In experiments on NiBe (Pm-3m), the Young's modulus is 186 GPa (B2). According to r2SCAN, NiBe [Pm-3m] has a rigidity modulus of 70 GPa and a Young's modulus E of 188 GPa.
According to r2SCAN+U, Fe3OF5 [Cmmm] has a rigidity modulus of 43 GPa and a Young's modulus E of 115 GPa.
According to PBEsol, Ti4VMo3C8 [R-3m] has a rigidity modulus of 220 GPa and a Young's modulus E of 534 GPa.
At the r2SCAN+rVV10 level, Rb2BrCl5 [Pmc21] shows a rigidity modulus of 6 GPa and a Young's modulus E of 16 GPa.
At the r2SCAN level, ZrTaC2 [P4/nmm] shows a rigidity modulus of 209 GPa and a Young's modulus E of 503 GPa.
At the r2SCAN level, LiAgB2S4 [I-4] shows a rigidity modulus of 38 GPa and a Young's modulus E of 100 GPa.
At the r2SCAN level, TaNb2Re [Fm-3m] shows a rigidity modulus of 69 GPa and a Young's modulus E of 189 GPa.
According to r2SCAN, Be2GeO4 [I-42d] has a rigidity modulus of 108 GPa and a Young's modulus E of 270 GPa.
At the r2SCAN level, RhBi3 [Im-3] shows a rigidity modulus of 41 GPa and a Young's modulus E of 104 GPa.
At the r2SCAN level, ScTiPd6 [Fm-3m] shows a rigidity modulus of 83 GPa and a Young's modulus E of 215 GPa.
According to r2SCAN, La2ZrTiO4N2 [Pc] has a rigidity modulus of 90 GPa and a Young's modulus E of 230 GPa.
At the r2SCAN+rVV10 level, Zn4TeS3 [I-42m] shows a rigidity modulus of 32 GPa and a Young's modulus E of 84 GPa.
At the r2SCAN level, HfMnCo4Al2 [P4/mmm] shows a rigidity modulus of 105 GPa and a Young's modulus E of 266 GPa.
At the r2SCAN level, MgZn4O5 [P21] shows a rigidity modulus of 43 GPa and a Young's modulus E of 119 GPa.
At the r2SCAN level, Mo5N4 [R-3m] shows a rigidity modulus of 160 GPa and a Young's modulus E of 417 GPa.
At the r2SCAN level, TcMn3B4 [Cmc21] shows a rigidity modulus of 175 GPa and a Young's modulus E of 423 GPa.
According to r2SCAN, Sm5Ir2O12 [I41/a] has a rigidity modulus of 64 GPa and a Young's modulus E of 171 GPa.
According to r2SCAN, Zn3SiAs2Se2 [P-4m2] has a rigidity modulus of 38 GPa and a Young's modulus E of 96 GPa.
At the PBEsol level, La2Ge2Te [R-3m] shows a rigidity modulus of 26 GPa and a Young's modulus E of 69 GPa.
At the r2SCAN+rVV10 level, CrVO2(OH)2 [C2/m] shows a rigidity modulus of 47 GPa and a Young's modulus E of 125 GPa.
At the r2SCAN+U level, Na4GaVO4 [R-3m] shows a rigidity modulus of 20 GPa and a Young's modulus E of 54 GPa.
At the r2SCAN level, BaSrOs2Ir2B4 [P-4m2] shows a rigidity modulus of 55 GPa and a Young's modulus E of 140 GPa.
According to r2SCAN+rVV10, HgAs [P-3m1] has a rigidity modulus of 12 GPa and a Young's modulus E of 32 GPa.
According to r2SCAN, Lu7SbSe7 [F-43m] has a rigidity modulus of 46 GPa and a Young's modulus E of 115 GPa.
According to r2SCAN, Cs3CuO3 [P-1] has a rigidity modulus of 12 GPa and a Young's modulus E of 31 GPa.
According to r2SCAN+rVV10, K2OsO4 [Pbam] has a rigidity modulus of 29 GPa and a Young's modulus E of 77 GPa.
According to r2SCAN, SrIr2As2 [P4/nmm] has a rigidity modulus of 57 GPa and a Young's modulus E of 150 GPa.
According to r2SCAN+rVV10, BaSrPH [P21/c] has a rigidity modulus of 21 GPa and a Young's modulus E of 53 GPa.
According to r2SCAN+rVV10, Ba9AgCd4Sb9 [Pmc21] has a rigidity modulus of 21 GPa and a Young's modulus E of 53 GPa.
At the r2SCAN level, YScTe2 [R-3m] shows a rigidity modulus of 29 GPa and a Young's modulus E of 75 GPa.
According to PBEsol, Li7MgCu4Ge4 [P-43m] has a rigidity modulus of 45 GPa and a Young's modulus E of 111 GPa.
According to r2SCAN, CdZnSi2As4 [I-4] has a rigidity modulus of 41 GPa and a Young's modulus E of 103 GPa.